Simulation summary

tetragonal BaSrHgGe (space group No. 129) | r2SCAN | shear modulus μ 24 GPa | modulus of elasticity in tension 58 GPa
cubic MgRhTe (space group No. 216) | r2SCAN+rVV10 | shear modulus μ 38 GPa | modulus of elasticity in tension 102 GPa
monoclinic In2TiSe5 (space group No. 12) | r2SCAN | shear modulus μ 18 GPa | modulus of elasticity in tension 46 GPa
orthorhombic HfSnO4 (space group No. 65) | r2SCAN | shear modulus μ 104 GPa | modulus of elasticity in tension 268 GPa